Formula & Space group & Functional & Density of states within about 0.4 eV of the Fermi level [states/eV per atom] \\
\hline
C6 Ti5 W1 & P-1 & LDA & 0.275 \\